First-principles data

- Ge (Fd-3m), interstitial Cl at the 90° Shockley partial, Burgers vector 1/6⟨112⟩, line along ⟨110⟩, glide plane (111), core structure: glide set, with the single-period reconstruction, one defect per 16.1 Å of line: HSE06 on r²SCAN geometries (remark: the same calculation in r2SCAN missed its lab check in Si; the clean core has a lower form, which was corrected for; the core shifts or is rebuilt, so it depends on the defects' spacing; an electronic state is unsure; may include the metastable core's own relaxation) segregation energy to the dislocation with E$_F$ at VBM + 0.04 eV, sign chosen so that positive means attraction 1.45 eV, segregation energy to the dislocation with E$_F$ at VBM + 0.61 eV, sign chosen so that positive means attraction 2.25 eV
- reaction Cu(CF3C(O)CC(CF3)O)(cod)* → Cu(cod)* + CF3C(O)CC(CF3)O* on Al-terminated θ-CuAl2(001), cod: 1,5-cyclooctadiene: harmonic transition-state theory on r²SCAN+rVV10//rev-vdW-DF2 (remark: the same calculation in rev-vdW-DF2 missed its lab check on barriers) log₁₀ of the forward rate constant k$_f$ (s⁻¹) at 200 °C 10.2, log₁₀ of the forward rate constant k$_f$ (s⁻¹) at 300 °C 10.6, log₁₀ of the forward rate constant k$_f$ (s⁻¹) at 400 °C 10.9, log10(k$_{rev}$/s⁻¹) at 300 °C, per site at unit coverages 5.0
- In-Ga-Zn oxide (amorphous, 1:1:2 metal atomic ratio), In atom (bonded to 5 O; 3.85 Å from the defect) at an O vacancy (charge 0; the missing O was bonded to 1 In and 2 Zn; nearest metals Zn at 1.6 Å, Zn at 1.6 Å, In at 2.1 Å, Zn at 2.8 Å and In at 3.0 Å): r²SCAN (remark: such values missed their lab check, which had only other elements; a learned potential made the glass; the sign means little, as η is near 1) indium-115 quadrupolar coupling C_Q -163 MHz, electric field gradient asymmetry parameter 0.91
- reaction Ru(EtCp)2* → Ru(EtCp)* + (EtCp)* on Al-terminated RuAl(100) precovered with 4.3 C2H5 per nm², 1.61 nm² of surface per periodic cell: optB88-vdW//rev-vdW-DF2 (remark: the same calculation in rev-vdW-DF2 missed its lab check on clean surfaces' barriers; the saddle has no imaginary mode on a rigid slab; DFT didn't follow the whole path) forward barrier E$_a$,fwd, referenced to the adsorbed reactant 2.63 eV, saddle-point energy with respect to the gaseous reactant 1.74 eV
- m-HfO$_2$, substitutional F impurity at the O site adjacent to a substitutional S impurity at the O site (F$_{O}$–S$_{O}$), charge 0, spin 1/2, on the O site with 3 Hf at a mean 2.08 Å and the O site with 3 Hf at a mean 2.08 Å, about C1 symmetry, nucleus: S with 4 Hf at 2.40 to 3.03 Å, 1 F at 2.63 Å and 2 O at 2.73 to 2.75 Å, part of the defect, 2.4 Å from the atom with the most spin: HSE (remark: this charge is never the stable one; the isotropic part lacks core polarization) ³³S HFC tensor principal component (smallest in magnitude) -3.25 MHz, ³³S principal hyperfine coupling constant of intermediate magnitude -4.13 MHz, largest-magnitude principal value of the ³³S hyperfine tensor -4.88 MHz
- non-crystalline SiO$_2$ carrying 4.1 fluorine atoms per nm² of surface, C atom (bonded to 3 H and C; one of 3 alike) of intact adsorbed (3-aminopropyl)triethoxysilane, surface concentration Γ = 0.69 nm⁻²: PBEsol ΔSCF on r²SCAN+rVV10 geometries (remark: its lab check passed, but had no case like this; one small patch, and a learned potential made the glass; the surface is metastable, as it has a lower form) binding energy E$_b$ of the carbon 1s level with respect to the vacuum level of the surface without adsorbates (calibrated to one measured line) 290.93 eV
- amorphous oxide of In and Ga in the atomic ratio 1:2, Ga atom (bonded to 4 O; 3.70 Å from the defect) at interstitial H (charge -1; as a hydroxyl; nearest metals Ga at 2.5 Å, In at 2.7 Å, Ga at 2.8 Å, Ga at 3.0 Å and In at 3.1 Å): r²SCAN (remark: such values missed their lab check; a learned potential made the glass; metals trap two of the electrons, and in HSE06 such forms are almost never as stable as charge +1; the sign means little, as η is near 1) ⁷¹Ga quadrupole coupling C_Q (eQV_zz/h) -23.9 MHz, electric field gradient asymmetry parameter 0.98
- aqueous oxidation of an edge SiH$_2$-Si linkage in an H-terminated 10-atom Si cluster that represents the (100) surface, by H$_2$O$_2$ in the presence of HCl, 3 more explicit waters, c(etchant) = 1 mol/L, etchant preassembled, oxidation in one step: ωB97M-V/C-PCM//B3LYP-D4 (remark: this method missed its lab check) overall free-energy barrier ΔG‡ (25 °C, largest climb from the reactants or any earlier minimum) 140.5 kJ mol⁻¹, log10 of the reaction rate per bond in 1/s from the Eyring equation at 25 °C with the preassociated etchant complex at 1 M -11.8
- zincblende CdTe, substitutional Ti impurity at the Cd site (Ti$_{Cd}$), lowest formation energy configuration for each q: r²SCAN (remark: not checked against measurements) relaxation volume at charge +1, Fermi level at the top of the valence band -0.8 Å3, relaxation volume of the defect with charge +1, electron chemical potential at the CBM 12.0 Å3, minimum dE_f/dε over defect orientations for biaxial tensile strain in the (001) plane, q = +1, E$_F$ at the VBM -3 meV/%, upper bound over defect orientations of the formation energy change per unit tensile biaxial strain in the (001) plane, charge +1, Fermi level at VBM 9 meV/%, strain derivative of the defect formation energy for uniaxial stress along [110] (tensile strain positive), charge state +1, E$_F$ at the VBM, minimum over defect orientations -1 meV/%, maximum strain derivative of the defect formation energy over orientations, uniaxial tension along [110], charge state +1, Fermi level at the VBM 4 meV/%
- SrZrO$_3$ (perovskite, 8 f.u. cell, 1 La in place of Sr, 1 N in place of O), unstressed, most stable arrangement identified, Pm space group, pseudo-cubic notation with a ≤ b ≤ c: PBEsol on r²SCAN+rVV10 geometries (remark: not checked against measurements) average BEC of Zr along a 5.90 e, mean Zr BEC along b 5.79 e, mean cc component of the Born effective charge tensor of Zr 6.07 e, average BEC of O along a -2.89 e, mean O BEC along b -2.84 e, mean cc component of the Born effective charge tensor of O -2.78 e
- ferroelectric o-phase (Pca21) ZrO$_2$ (111) layer between two grounded Ru (0001) contacts, 6 cation planes thick, hcp Ru strained to fit the film, abrupt single-domain model, polarization counted from cubic fluorite, with 1/2 F added for each outermost cation at its top interface, polarized toward the top interface: PBEsol on r²SCAN+rVV10 geometries (remark: the same calculation in HSE06 missed its lab check; rough, as the potential in the film isn't linear; the film became distorted at an interface) electron Schottky barrier height with polarization pointing away from the interface 1.48 eV, n-type Schottky barrier with polarisation pointing towards the interface 1.67 eV, Φ$_p$ (P pointing away from the interface) 2.42 eV, Schottky barrier for holes Φ$_{Bp}$ (P toward the contact) 2.24 eV
- tellurium-doped GaSb (F-43m) with a dopant concentration of 2.7×10²⁰ atoms/cm³ (1.56% of the antimony replaced), non-SOC calculation, ordered array of charge-neutral dopants, undoped r2SCAN+rVV10 cell parameters: LAK on r²SCAN geometries (remark: the same calculation in HSE06 missed its lab check) optical band gap widening of the undoped host with the same number of electrons in the rigid-band model 0.387 eV, optical effective mass m*$_{opt}$ from rigidly filling the undoped host's conduction band with as many electrons 0.162 m_0, unscreened intraband plasma energy ħω_p of the dopant-free host with the Fermi level rigidly shifted to the same electron density 1.53 eV
- MgO (Fm-3m), Ge on Mg's site, net spin 1 μB at charge +1 and 0 μB at charge 0: DD-r²SCAN + one-dimensional multiphonon theory with HSE06 coupling (remark: one charge is never the lowest (negative U); other routes probably dominate; such values missed their lab check badly, and real capture can be far faster) electron trapping cross-section at 300 K, direct multiphonon mechanism, trap charge +1 before capture 1.3e-17 cm²
- tetragonal Ta (#136), substitutional Cr impurity (Cr$_{Ta}$), lowest-energy inequivalent site: r²SCAN q$_{Bader}$(Cr) -0.29 e, magnetic moment on the Cr atom 1.53 Bohr magnetons, relaxation volume ΔV$_{rel}$ -6.4 Å3, minimum Cr-Ta distance 2.68 angstrom
- gas-phase dissociation LaH(tBu)2 → LaH(tBu) + tBu: B2GP-PLYP-D3(BJ)//ωB97X-D3(BJ) (remark: not checked against measurements) 0 K bond dissociation energy 2.48 eV
- perovskite BaZrO$_3$ (1 V_Ba + 2 H_i, 8-f.u. supercell), lowest-energy ordering found, stress-free Pmm2 structure: HSE06 on r²SCAN+rVV10 geometries (remark: not checked against measurements) computed band gap 4.80 eV
- In-Ga-Zn oxide (amorphous, 1:4:1 metal atomic ratio), O atom (neighbours Ga at 1.83 Å (which has 5 O), Ga at 1.93 Å (6 O), Zn at 2.10 Å (4 O), Ga at 2.12 Å (5 O); 3.88 Å from the defect) at an O vacancy (charge +2; the missing O was bonded to 1 In, 1 Ga and 1 Zn; nearest metals Zn at 2.2 Å, In at 2.4 Å, Ga at 2.7 Å, Ga at 3.2 Å and Ga at 3.8 Å): r²SCAN ΔSCF (remark: not checked against measurements; a learned potential made the glass; without the cell's charged background, about 0.2 eV higher per unit of positive charge) core-electron binding energy shift ΔCEBE of O 1s from the O mean in the defect-free film 0.67 eV
- H diffusion along the Σ3 (110) twist grain boundary in bcc Mo: RPBE (remark: the same calculation in r2SCAN missed its lab check) ΔE for moving the solute from its most stable bulk Mo site to the segregation site (negative = downhill) -0.52 eV
- adsorbed H atom on the Al-terminated (110) surface of Al$_3$Ta carrying 17.2 preadsorbed Al per nm², 1.4 nm² of surface per periodic cell: rev-vdW-DF2 (remark: this method missed its lab check on clean surfaces) formation energy E$_f$ with respect to gaseous H$_2$ 0.01 eV, weakening of adsorption relative to the clean surface (positive if weaker) -0.05 eV
- rutile SnO2 (P42/mnm), N on O's site, charge -1, C2v symmetry, atom: the defect's N, with 3 Sn as neighbours: r²SCAN Einstein wavenumber ν̃_E in the stiffest direction with the remaining atoms held fixed 843 cm-1, single-atom vibrational frequency along the axis of intermediate stiffness with all other atoms frozen 690 cm-1, lowest principal Einstein frequency of the atom with the rest of the lattice held fixed 263 cm-1
- ZrO$_2$:(Mg,Nb) in the polar Pca2₁ phase, on 6.25% and 12.5% of cation sites respectively, stress-free, one Zr$_{26}$Nb$_4$Mg$_2$O$_{64}$ SQS, monodomain, 1 = long axis, 3 = polarization direction with fluorite as the nonpolar reference: r²SCAN (remark: not checked against measurements) elastic stiffness constant C$_{11}$ 291 GPa, elastic stiffness constant C$_{22}$ 364 GPa, elastic stiffness constant C$_{33}$ 364 GPa, elastic stiffness constant C$_{23}$ 116 GPa, elastic stiffness constant C$_{13}$ 76 GPa, elastic stiffness constant C$_{12}$ 107 GPa
- amorphous In-Ga oxide (In:Ga = 2:1), Ga atom (bonded to 5 O; 3.48 Å from the defect) at interstitial H (charge -1; as a hydroxyl; nearest metals In at 2.8 Å, In at 2.8 Å, In at 3.0 Å, In at 3.0 Å and In at 3.2 Å): r²SCAN (remark: such values missed their lab check; a learned potential made the glass; metals trap two of the electrons, and in HSE06 such forms are almost never as stable as charge +1; includes a lasting rearrangement of the glass) ⁷¹Ga quadrupole coupling C_Q (eQV_zz/h) -18.0 MHz, electric field gradient asymmetry parameter 0.51
- diamond cubic Si, substitutional Ga impurity adjacent to a Ni interstitial defect (Ga$_{Si}$–Ni$_{i}$), Q = 0, S = 1/2, point group ~Cs: PBEsol on HSE06 geometries N↑ − N↓ summed over all Ga atoms 0.08 electrons, N↑ − N↓ summed over all Ni atoms 0.15 electrons, N↑ − N↓ summed over all Si atoms 0.77 electrons
- bimolecular surface reaction of RhCl(PF3)2 and Al(CH3)2 adsorbates to Al(CH3)2Cl and Rh(PF3)2 adsorbates on the (100) face of rhodium: rev-vdW-DF2 (remark: this method puts whole depositions too far uphill; a bond is so stretched that an adsorbate may be little more than its pieces; a ligand is bound by another atom than usual) reaction energy with each species adsorbed separately -0.12 eV
- reactant complex of the gas-phase abstraction Mo(PhMe)2 + OH → Mo(cyclo[C(CH2)CHCHCHCHCH])(PhMe) + H2O, spin multiplicity 2: r²SCAN-D4//ωB97X-D3(BJ) (remark: not checked against measurements) 298 K enthalpy referenced to the isolated reactants -109.1 kJ mol⁻¹
- TaC (Fm-3m), S trapped at a vacancy of C, S next to 6 Ta and 12 C: r²SCAN q$_{Bader}$(S) -1.31 e, QTAIM atomic basin volume of S 15.8 Å3
- alpha-Al$_2$O$_3$ (#167), substitutional Pt impurity at the Al site (Pt$_{Al}$): r²SCAN (remark: the spin is unsure) unpaired-spin count for q = -5 0.0
- In-Ga-Zn oxide (amorphous, 1:2:1 metal atomic ratio), metal with a share of the trapped electrons at interstitial H (charge -1; with two electrons trapped on metals): r²SCAN (remark: such values missed their lab check, which had only other elements; a learned potential made the glass; some sites may ionize in a larger cell; most sites include a lasting rearrangement of the glass; most sites are probably less stable than at charge +1) ¹¹⁵In NMR quadrupolar coupling magnitude abs(C_Q), averaged over 27 In sites 339 MHz, ¹¹⁵In nuclear quadrupole coupling constant C_Q (absolute value, minimum over 27 indium sites) 200 MHz, ¹¹⁵In C_Q magnitude (max. of 27 In sites) 527 MHz, ¹¹⁵In NQCC (C_Q) magnitude scatter (1σ, N = 27 In sites) 78 MHz, mean magnitude of the ¹¹⁵In quadrupolar coupling constant C_Q over the 9 sites coordinated by 3 O 373 MHz, mean magnitude of the ¹¹⁵In quadrupolar coupling constant C_Q over the 13 sites coordinated by 4 O 315 MHz
- amorphous HfO$_2$ film on a monolayer of MoS$_2$, O atom (bonded to 3 Hf at 2.01 to 2.15 Å; 2.4 Å from the defect's centre; 6.5 Å into the amorphous HfO2 from the other interface) at an O vacancy (charge +2; 5.1 Å into the amorphous HfO2 from the interface) in a stack: r²SCAN ΔSCF on HSE06+D3(BJ) geometries (remark: atoms' shifts narrowly missed their lab check; one small model of the interface; includes a wider rearrangement of the stack) O 1s binding energy shift relative to the average inside the defect-free amorphous HfO$_2$ 0.93 eV
- the transition state of the gas-phase ligand exchange Ti(CH3)Cl3 + SiH3N(CH3)2 → Ti(N(CH3)2)Cl3 + SiH3CH3, singlet path: ωB97X-D3(BJ) incipient Si–C bond distance 2.06 angstrom, Mayer bond order of the incipient Si···C bond 0.70
- reactant complex of the gas-phase abstraction Ni(dmap)2 + CH3 → Ni(CH3N(CH3)CH2CH(CH2)O)(dmap) + CH4, doublet; dmap: 1-dimethylamino-2-propoxide: ωB97X-D3(BJ) r(C–H) of the scissile bond 1.10 angstrom, Mayer bond order (MBO) of the C–H bond cleaved during the reaction 0.96, carbon–hydrogen distance for the bond that the reaction forms 4.26 angstrom, Mayer bond order of the C–H bond formed in the reaction 0.00
- V_O near the interfaces of a Hf$_{0.5}$Zr$_{0.5}$O$_2$/SiO$_2$ bilayer on Si(001), 0.1 Å into the amorphous SiO2 from interface 2, the first interface of SiO2 with Hf0.5Zr0.5O2, at a site bonded to 1 Hf + 1 Si + 1 Zr, Fermi level at the VBM of Si, against O2 molecules: HSE (remark: one site in one model; not converged with the cell's size; not checked against measurements) ΔE$_f$, charge state +2 4.20 eV